Computed values

At the HSE06-D3(BJ)//r²SCAN+rVV10 with a ωB97M-V cluster correction level, the etch step (*O)3SiF + HCl(g) + NH3(g) → (*O)2SiClF + *OH + NH3(g) (HCl breaking the Si-O back bond, with NH3 as the proton's relay) on amorphous SiO2 with 4.1 OH per nm² (at the Si that starts bonded to F at 1.58, O at 1.60, O at 1.61 and O at 1.63 Å, whose 1.63 Å bond breaks, 1.45 nm² cell) (remark: r2SCAN+rVV10 missed its lab check on barriers; a higher saddle may lie on the way; one patch of a glass that a learned potential made; one site of one small amorphous model; the reference surface relaxed to a lower form; the saddle covers only a later part of the step; the surface is metastable, as it has a lower form) shows a relative TS energy (separated reactants = 0) of -0.03 eV.

According to r²SCAN on r²SCAN+rVV10 geometries, the reaction Nb-O + NH3 → Nb-NH2 + H-O of one molecule with one Nb-O bond in amorphous Nb2O5 (lowest found in a search over such bonds) (remark: barely checked against measurements; a learned potential made the glass; probably about 0.2 eV too low, to judge by coupled cluster on molecules; the search is unsure in glasses with a metal) has a transition-state energy relative to the gas-phase molecule and pristine glass of 0.07 eV.

At the ωB97M-V//r²SCAN+rVV10 level, the reaction O-AlMeCl* + O3 → O-AlCl(OOOMe)* (oxidant's insertion; following O-H* + AlMe2Cl → O-AlMeCl* + CH4; the grafted Al is bonded to one O and two OH of the surface) on hydroxylated α-Al2O3 substrate, (0001) face, bridging OH site density 15.3 nm⁻² (in-plane supercell area 1.37 nm²) (remark: not checked against measurements; a barrierless path may exist; a higher saddle may lie on the way; one determinant describes ozone poorly; the saddle covers only a later part of the step) shows a saddle-point energy relative to the separated reactants of -1.30 eV.

At the PBE0-D3(BJ) on r²SCAN+rVV10 geometries level, the reaction Si-H + NH3 → Si-NH2 + H2 of one molecule with one Si-H bond in Si52N56H16 model of Si-rich a-SiN:H with 13% hydrogen content (scissile bond 1.49 Å, one site picked for a low-lying TS, Si reaction center bound to 2 H and 2 N, departing H bound to 1 Si) (remark: barely checked against measurements; the glass is a bond-switching model; other bonds change too; probably about 0.2 eV too low, to judge by coupled cluster on molecules) shows a transition-state energy relative to the gas-phase molecule and pristine glass of 0.69 eV and an activation energy Ea from the lowest-energy pre-reaction state at the bond of 1.00 eV.